When Mg_In (site 3 of 5) in monoclinic In5Ga2As2Sb5 (space group Cm, no. 8) (1/15 substitution) is calculated with r2SCAN+SOC, the density of states within about 0.4 eV of the Fermi level is 0.116 states/eV per atom.

When tetragonal AgCuCdSnSe4 (space group I-4, no. 82) is calculated with rev-vdW-DF2, the computed gap between filled and empty levels is 0.000 eV.

We ran r²SCAN on Sn_Bi in trigonal Zr6FeBi2 (space group P31m, no. 157) (1/6 substitution) (remark: doubtful: the cells may differ in a second way, such as a distortion that only some of them made, so their differences needn't come from the stated change) and found that its density of states within about 0.4 eV of the Fermi level is 0.873 states/eV per atom.

When neutral V_Tl in CsCl-type SmTl (supercell of 32 atoms) is calculated with PBEsol (remark: doubtful), the net spin moment of the cell is 95.6 μB.

We ran PBEsol on Pd2In3 (space group C2/m) and found that its density of states within about 0.4 eV of the Fermi level is 0.279 states/eV per atom.

When the (11-20) surface of IrAg2CuAl4 (space group P3m1) (6.3 Å film) is calculated with r²SCAN (remark: doubtful: the cells may differ in a second way, such as a distortion that only some of them made, so their differences needn't come from the stated change), the density of states within about 0.2 eV of the Fermi level is 0.436 states/eV per atom.

We ran HSE06 on monoclinic Pt2Cu5 (space group C2/c, no. 15) and found that its computed band gap is 0.00 eV.

When tetragonal Ba3LaAg4 (space group P4/mmm, no. 123) is calculated with TASK, the density of states within about 0.4 eV of the Fermi level is 0.752 states/eV per atom.

We ran MGGAC on monoclinic Sc3SbTe2 (space group C2/c, no. 15) and found that its density of states within about 0.4 eV of the Fermi level is 0.607 states/eV per atom.

We ran PBEsol on orthorhombic YCuHf2N4 (space group Cmcm, no. 63) and found that its shear modulus (Hill average) is 133.4 GPa, its Young's modulus (Hill average) is 331.8 GPa, its highest zone-centre vibration of the computed cell is 742.5 cm⁻¹, its Poisson's ratio (Hill average) is 0.244, its longitudinal speed of sound in a polycrystal is 6.287 km/s and its transverse speed of sound in a polycrystal is 3.661 km/s.

We ran PET-OMAD-S (machine-learned potential) on monoclinic Ba8Pt3Pd2 (space group C2/m, no. 12) and found that its lowest optical phonon at the zone centre (negative if imaginary) is 32.50 cm⁻¹.

When a (11-20)-oriented trigonal CsFeGaF6 surface (space group P312, no. 149) (t_film = 5.4 Å) is calculated with r²SCAN, the ionization energy is 3.64 eV.

We ran r²SCAN on monoclinic TiVW4N6 (space group Pm, no. 6) and found that its lattice constant a is 5.686 Å, its lattice constant b is 2.803 Å and its lattice constant c is 7.514 Å.

We ran r2SCAN+SOC on neutral V_S (next to 2 Cd and 2 Zn) in monoclinic ordered Cd0.25Zn0.75S0.5Te0.5 (space group Pm, no. 6) (32-site supercell, all Δμ = 0 relative to the elemental phases) and found that its formation energy is 3.06 eV.

When tetragonal MgFePd6 (space group P4/mmm, no. 123) is calculated with PBEsol, the lattice constant a is 3.865 Å and the lattice constant c is 7.723 Å.

We ran evGW0@r2SCAN on Te substituting for Cl (18-fold site) in Ba7F12Cl2 (space group P-6) (1 in 4) and found that its computed widest gap near the Fermi level is 3.918 eV and its computed gap between filled and empty levels is 2.962 eV.

We ran r²SCAN on cubic Hf3Zn3N (space group Fd-3m, no. 227) and found that its density of states within about 0.4 eV of the Fermi level is 0.552 states/eV per atom.

When tetragonal Co3CuAl2 (space group P4mm, no. 99) is calculated with HSE06, the net magnetic moment is 0.77 μB/atom.

We ran HSE06 on a (001)-oriented orthorhombic TiNi2Cu surface (space group Pmmn, no. 59) (t_film = 13.1 Å) and found that its density of states within about 0.2 eV of the Fermi level is 0.434 states/eV per atom.

When Pt_Cu in tetragonal Sc4AgCu (space group P4/mmm, no. 123) (1/4 substitution) is calculated with HSEsol, the density of states within about 0.4 eV of the Fermi level is 0.702 states/eV per atom, the spin polarisation near the Fermi level is 6.98 %, the net spin moment of the cell is 10.73 μB and the largest spin moment on one atom is 0.490 μB.

When monoclinic ordered Cd0.6Zn0.4S (space group C2, no. 5) is calculated with r2SCAN+D4, the computed smallest direct gap is 1.851 eV.

We ran vdW-DF-C09 on tetragonal FeCo5 (space group P4/mmm, no. 123) and found that its density of states within about 0.2 eV of the Fermi level is 1.120 states/eV per atom, its spin polarisation near the Fermi level is -57.91 % and its largest spin moment on one atom is 2.379 μB.

We ran HSE06 on cubic In6Ga2PtO8 (space group Fm-3m, no. 225) and found that its computed widest gap near the Fermi level is 1.589 eV and its computed gap between filled and empty levels is 1.589 eV.

We ran r2SCAN+SOC on neutral V_Pt (site 4 of 4) in tetragonal Pt9Zn2Sn (space group P4/mmm, no. 123) (24-site supercell, all Δμ = 0 relative to the elemental phases) (remark: doubtful: it includes the strain energy of another functional's geometry) and found that its formation energy is 0.86 eV.

We ran PET-MAD-S 1.6 (machine-learned potential) on neutral V_In in orthorhombic MgSc2In (space group Pmmm, no. 47) (32-site supercell, all Δμ = 0 relative to the elemental phases) and found that its formation energy is 2.35 eV.

We ran PBEsol on a neutral Cl vacancy in KVCl6 (space group F-43m) (32-atom cell, from the pure elements) and found that its formation energy is 0.33 eV.

When In substituting for Pd in PdAu2Zn5 (space group C2/m) (1 in 4) is calculated with N12 (remark: doubtful: it includes the strain energy of another functional's geometry), the substitution energy is 1.85 eV.

We ran MS-B86bl on IrCo6Pt (space group Pmmm) and found that its density of states within about 0.4 eV of the Fermi level is 0.925 states/eV per atom, its spin polarisation near the Fermi level is -42.14 % and its largest spin moment on one atom is 1.903 μB.

We ran r²SCAN on cubic YScAgIn (space group F-43m, no. 216) and found that its lattice constant a is 7.205 Å.

We ran PBEsol on the (100) surface of SrAu3Si2 (space group C2/m) (21.9 Å film) and found that its work function is 3.77 eV.

When tetragonal Pt2Si is calculated with PBEsol+SOC, the density of states within about 0.4 eV of the Fermi level is 0.291 states/eV per atom.

We ran WC on a (001)-oriented orthorhombic ScHfAg surface (space group Pnma, no. 62) (t_film = 12.1 Å) and found that its density of states within about 0.2 eV of the Fermi level is 1.720 states/eV per atom.